Calculated properties

| Formula | Space group | System | Functional | Remark | Result |
|---|---|---|---|---|---|
| gas-phase ion-pair formation e⁻ + Hf(vinyl)Cl3 → HfCl3⁺ + C2H3⁻ + e⁻ | - | - | r2SCAN-D4//ωB97X-D3(BJ) | not checked against measurements | thermodynamic energy threshold E_thr at 0 K 10.85 eV |
| the reaction CH4* → CH3* + H* on Mo(110) precovered with 7.1 CH3 per nm² | - | 1.12 nm² cell | harmonic transition-state theory on RPBE//rev-vdW-DF2 | the layer rearranges into a higher form than its reference, and a lower one may exist; the reactant is unbound in this method, so this means little | log10 of the rate constant of the forward reaction in s⁻¹ at 200 °C -5.6; log10 of the rate constant of the forward reaction in s⁻¹ at 300 °C -2.9; log10 of the rate constant of the forward reaction in s⁻¹ at 400 °C -1.0 |
| amorphous form of InGaZnO4 | - | O atom (bonded to 2 In, 1 Ga and 1 Zn; 2.50 Å from the defect) at an O vacancy holding two H (charge 0; as two H on metals; the missing O was bonded to 2 In, 1 Ga and 1 Zn; nearest metals Ga at 2.1 Å, In at 2.2 Å, Zn at 2.3 Å, In at 2.5 Å and Zn at 3.2 Å) | r2SCAN | such values missed their lab check; a learned potential made the glass | ¹⁷O QCC (C_Q) -0.94 MHz; electric-field-gradient (EFG) asymmetry η 0.36 |
| reaction AlH2(EtCp)* → AlH(EtCp)* + H* on Al/Co-terminated CoAl(110) | - | - | RPBE//rev-vdW-DF2 | - | reaction barrier measured from the adsorbed reactant 0.05 eV; E_TS relative to the gas-phase reactant -1.88 eV |
| LaScO3 perovskite | - | monodomain (110) epilayer at 0 K, +2% equibiaxial strain, Pnma, pseudocubic a ≤ b, fixed-strain boundary conditions | PBEsol | not checked against measurements | mean static dielectric constant ε_0 33.4; static dielectric constant perpendicular to the film 32.8; static dielectric constant along a 31.4; static dielectric constant along b 31.4; static dielectric constant along c 37.5 |
| a Si dangling bond (backed by three Si) near the interface of SiO2 on Si0.75Ge0.25(001) strained to Si | - | 0.8 Å into the Si0.75Ge0.25 from interface 2, total charge 0, reaction: Si• + HCl → Si-Cl + H | HSE06 | one path at one site in one model; the released atom ends up bonded, not free; not checked against measurements | forward reaction barrier 0.41 eV; reverse barrier 1.19 eV; E_FS − E_IS -0.78 eV |
| Al(CH3)2Cl on mono-Br-terminated Si(100)-2×1 (one Br per dimer atom) | - | non-dissociative adsorption, θ = 0.85 nm⁻² | RPBE-D3//r2SCAN+rVV10 | not checked against measurements; at best metastable, as a reacted form is lower in r2SCAN+rVV10 | adsorption energy relative to ½ [AlMe2Cl]2 0.19 eV |
| unsupported 6-cation-layer (100) slab cleaved from ferroelectric o-ZrO2 (Pca21) | - | biaxially strained by +3%, bare surfaces, polar axis [001] | r2SCAN+rVV10 | not checked against measurements; it may have no barrier to the lower form; only metastable | surface stress f_xx (x along the 5.21 Å cell edge, tensile > 0) -3.04 N/m; surface stress component perpendicular to the 5.21 Å axis (positive in tension) -3.49 N/m; absolute shear surface stress along the 5.21 Å lattice vector 0.83 N/m |
| a-GaZnO (Ga:Zn = 1:1) | - | O atom (bonded to 1 Ga and 2 Zn; 2.52 Å from the defect) at an O vacancy holding two H (charge +2; as one H on metal and a hydroxyl; the missing O was bonded to 2 Ga and 1 Zn; nearest metals Ga at 1.7 Å, Ga at 2.1 Å, Zn at 2.2 Å, Zn at 3.3 Å and Zn at 3.5 Å) | HSE06 on r2SCAN geometries | such values missed their lab check; a learned potential made the glass | ¹⁷O QCC (C_Q) 4.78 MHz |
| gaseous Si(OH)2 | - | name: dihydroxosilicon | r2SCAN-D4//ωB97X-D3(BJ) | not checked against measurements | vertical ionisation energy (VIE) 9.42 eV; adiabatic ionisation potential (AIP) 8.79 eV |
| an adlayer of N(CH3)2 on Si-terminated Mo5Si3(110) | - | 1.01 nm² cell | optB88-vdW//rev-vdW-DF2 | not checked against measurements; the surface itself rearranges; a forced packing, past saturation | average formation energy ΔE_form per adsorbed species at 8.0 adsorbates/nm², with gaseous CH4, NH3 and H2 as references 2.78 eV |
| gas-phase dissociative electron attachment e⁻ + AlCl2(Me-amd) → AlCl(Me-amd)⁻ + Cl | - | Me-amd: N,N'-dimethylacetamidinato | ωB97M-V//ωB97X-D3(BJ) | not checked against measurements | thermodynamic energy threshold E_thr at 0 K 4.43 eV |
| CoSi2 | Fm-3m, #225 | free-standing 3.01 nm thick (110) film, 16-layer slab | PBEsol on rescaled r2SCAN geometries | not checked against measurements | formation energy per atom relative to the parent bulk crystal at 0 K 0.103 eV/atom; excess energy normalized by the nominal surface area at 0 K 1.98 J/m2 |
| gaseous CH3Br | - | name: bromomethane | PBE0-D3(BJ)//ωB97X-D3(BJ) | not checked against measurements | electron affinity (adiabatic, anion in loosely held pieces) 0.46 eV; VDE (anion optimizes to a loose complex of fragments) 3.41 eV |
| CaCu2Ge2 | I4/mmm | - | r2SCAN+SOC | not checked against measurements | a-axis ρ₀λ figure of merit in the constant-mean-free-path approximation 14.7 ×10⁻¹⁶ Ω m²; product of bulk resistivity and electron mean free path for current along c, with constant mean free path 9.67 ×10⁻¹⁶ Ω m²; (ρ₀λ)_avg, average over transport directions, constant mean free path 12.5 ×10⁻¹⁶ Ω m² |
| the gas-phase reaction BCl3 + HF → BFCl2 + HCl | - | - | transition-state theory on ωB97M(2)//PBE0-D3(BJ) | not checked against measurements; the barrier from the reactants' complex may be much higher | log10 of the pseudo-first-order rate constant in s⁻¹ at 100 Pa of co-reactant and 200 °C -4.3; log10 of the pseudo-first-order rate constant in s⁻¹ at 100 Pa of co-reactant and 300 °C -3.0; log10 of the pseudo-first-order rate constant in s⁻¹ at 100 Pa of co-reactant and 400 °C -2.0 |
| NH2/NH-terminated amorphous Si3N4 (4.3 NH2/nm², 4.3 NH/nm²) | - | reaction [C5H7O2]* + Ru(dmbd)(CO)3 → [C5H7O2]Ru(dmbd)(CO)2* + CO (Ru(dmbd)(CO)3 = tricarbonyl(2,3-dimethylbutadiene)ruthenium) at a full inhibitor layer of acetylacetone (enol) (bound by Hacac + NH2* → C5H7O2* + NH3; 3.4 per nm²), cell footprint 1.16 nm² | r2SCAN+rVV10 | not checked against measurements; an unconfirmed saddle; its edge-sharing tetrahedra may be unusually reactive; one patch of a glass that a learned potential made; the slab has a lower form | E_TS − E(separated reactants) 1.01 eV; activation energy E_a referenced to the adsorbed state 1.60 eV |
| aqueous-phase Si–H scission of SiHF2-H by HF | - | 3 additional explicit water molecules, 1 M etchant, associative mechanism | ωB97M-V/SMD//B3LYP-D4 | this method missed its lab check | ΔG‡ at 25 °C (maximum rise in G from the reactants or any prior minimum) 55.8 kJ mol⁻¹; log10 of the Eyring rate constant per bond (s⁻¹) at 25 °C and 1 M etchant 3.0; base-10 logarithm of the second-order rate constant per bond in L/(mol·s) from the Eyring equation at 25 °C and infinite dilution 3.0 |
| clean Cu(111) | - | reaction Hf(OiPr)4 → Hf(OiPr)3* + OiPr* (Hf(OiPr)4 = tetraisopropoxohafnium) at a full inhibitor layer of acetylacetone (enol) (bound by Hacac → C5H7O2* + ½ H2; 2.7 per nm²), supercell area 1.48 nm², p_gas = 10 Pa | transition-state theory on r2SCAN+rVV10 | not checked against measurements; a product has no bond to the surface, and might desorb; an unconfirmed saddle; includes a rearrangement of the surface; the inhibitors move aside, over an unknown barrier; the product can fall back, so it assumes a further step that takes 1 s; with estimated vibrations | log10 of the site-normalized net reaction rate in s⁻¹ at 150 °C, with competing channels neglected 1.3; log10 of the site-normalized net reaction rate in s⁻¹ at 250 °C, with competing channels neglected -0.3; log10 of the site-normalized net reaction rate in s⁻¹ at 350 °C, with competing channels neglected -2.6 |
| clean Ir(111) | - | reaction ZnEt2 → ZnEt* + Et* (dissociative adsorption), cell cross-section 1.02 nm² parallel to the surface | r2SCAN+rVV10 | this method missed its lab check on barriers; no saddle was found | barrier height with respect to the start of the path 0.00 eV |
| shorted MIM capacitor with a wurtzite Al0.67Sc0.33N(0001) layer and SrMoO3(001) electrodes (SrO termination) | - | 8 cation planes thick, ordered alloy with zigzag chains of the rarer cation, cubic perovskite SrMoO3 strained to fit the film, abrupt single-domain model, planes counted from the interface that the polarization points away from | r2SCAN+rVV10 | not checked against measurements; an electrode reconstructed | N(E_F) in cation plane 7 0.013 per eV per cation; N(E_F) in cation plane 8 0.025 per eV per cation |
| wurtzite AlN with Mg on 2.08% of the cation sites and O on 2.08% of the anion sites | - | stress-free, one quasi-random Al47MgN47O cell | LDA | the same calculation in HSE06 missed its lab check | calculated band-gap energy (counting any defect levels) 4.23 eV |
| gas-phase negative ion formation via e⁻ + CH3CF2CH3 → CH3CF2CH2 + H⁻ | - | parent molecule: 2,2-difluoropropane | PBE0-D3(BJ)//ωB97X-D3(BJ) | not checked against measurements | thermodynamic energy threshold E_thr at 0 K 3.71 eV |
| HfO2/SiO2 on strained Si0.75Ge0.25(001) lattice-matched in plane to Si | - | mean line of the regular O atoms inside the amorphous HfO2 in a stack | HSE06 ΔSCF | one small model of the interface; the alloy is an ordered stand-in; includes this model's interface dipole | binding energy E_b of oxygen 1s electrons from the top of the Si0.75Ge0.25 valence band, anchored to one experimental line 530.89 eV |